formula  space group  system  theory  remark  electron affinity (EA) [eV]
ordered GeS0.5Se0.5  Pmc21, no. 26  free-standing 2D crystal, 3 layers thick  HSE06@PBE  doubtful  3.25
carobbiite (potassium fluoride)  -  (001) slab, slab thickness = 21.2 Å  hybrid DFT (HSE06)  -  0.82